Computed values

* non-crystalline In–Ga–Zn oxide with [In]:[Ga]:[Zn] = 5:1:3, In atom (neighbours O at 2.00, 2.11, 2.13, 2.22 and 2.46 Å; nearest metal Ga at 2.89 Å; 2.68 Å from the defect) at an O vacancy (charge +2; the missing O was bonded to 2 In and 1 Zn; nearest metals Zn at 2.2 Å, In at 2.3 Å, In at 2.7 Å, Zn at 3.2 Å and In at 3.3 Å): LAK ΔSCF on r2SCAN geometries (remark: not checked against measurements; a learned potential made the glass; without the cell's charged background, about 0.2 eV higher per unit of positive charge) EB(In 3d) − ⟨EB(In 3d, defect-free film)⟩ 1.07 eV
* borophosphosilicate glass with three B and two P to 14 Si (modelled as Si28B6P4O75), reaction P-O + NH3 → P-NH2 + H-O of one molecule with one P-O bond, lowest found in a search over such bonds: PBE0-D3(BJ) on r2SCAN+rVV10 geometries (remark: the same calculation in r2SCAN+rVV10 missed its lab check on reaction energies; the glass is a bond-switching model) overall reaction energy from the free gas molecule and guest-free glass to the product (negative if downhill) -0.66 eV
* gaseous MoCl(NCMe), name: (acetonitrile)chloromolybdenum: ωB97X-D3(BJ) (remark: a ground state's spin is unsure) Hirshfeld charge on Mo 0.24 e, Hirshfeld charge on Cl -0.39 e, Hirshfeld charge on the acetonitrile ligand 0.14 e, net Hirshfeld spin population at the Mo site 4.58, net Hirshfeld spin population at the Cl site 0.14, Hirshfeld spin population on the acetonitrile ligand 0.28
* Mo in Im-3m, free-standing 0.63 nm thick (100) film, 4 atomic layers, with 10.1 Cl atoms/nm² adsorbed in an ordered layer on the top face, 300 K, current along [001]: RPBE on rescaled r2SCAN geometries (remark: not checked against measurements; the adsorbed atoms are so close that they probably repel and overlap) ballistic electrical conductance per unit width with a rigid -0.2 eV shift of the Fermi level 8.01 G₀/nm, ballistic electrical conductance per unit width with a rigid -0.1 eV shift of the Fermi level 6.29 G₀/nm, ballistic electrical conductance per unit width with a rigid +0.1 eV shift of the Fermi level 6.23 G₀/nm, ballistic electrical conductance per unit width with a rigid +0.2 eV shift of the Fermi level 7.02 G₀/nm
* LiLaGe2 in Pnma, r2SCAN structure, axes b < a < c: LAK product of bulk resistivity and electron mean free path for current along a, with constant mean free path 59.0 ×10⁻¹⁶ Ω m², (ρ₀λ)_b, constant mean free path 31.4 ×10⁻¹⁶ Ω m², ρ₀λ product along c (constant mean free path approximation) 73.3 ×10⁻¹⁶ Ω m², resistivity-mean free path product ρλ in the constant-λ approximation (from the orientationally averaged conductivity) 48.1 ×10⁻¹⁶ Ω m²
* ZrB2(0001)/w-AlN(0001)/ZrB2(0001) junction in short circuit with Zr termination of both electrodes, idealized single-domain stack with sharp interfaces, film of 8 cation planes, its in-plane lattice imposed on ZrB2 (AlB2 prototype): r2SCAN+rVV10 (remark: not checked against measurements) out-of-plane zero-field polarization of the structure at the film center, relative to the layered hexagonal phase 140.5 μC cm⁻², mid-film electric displacement 145.6 μC cm⁻², mid-film ε⊥ (vs. bulk clamped to the film's in-plane lattice) 0.4 %, average out-of-plane polar displacement of cations relative to anions in the bulk 0.59 angstrom
* m-HfO2, Hf-site Ti, lowest-energy structure taken separately for each charge: HSE06 hybrid DFT (remark: the supercell may bias an open shell's anisotropy; not checked against measurements) lowest eigenvalue of the elastic dipole tensor in charge state -1, with the Fermi level at the VBM (positive for lattice expansion) -4.9 eV, middle principal elastic dipole moment at charge -1, Fermi level at VBM (sign convention: positive expands the crystal) -3.5 eV, largest eigenvalue of the defect force-dipole tensor at charge -1, with the Fermi level at the valence band edge (positive when the defect expands the lattice) 0.7 eV
* atomic Ru adsorbed on Ru(0001) precovered with 9.8 CO per nm², 1.02 nm² surface supercell: rev-vdW-DF2 shortest Ru(adsorbate)–Ru(surface) bond length 2.66 angstrom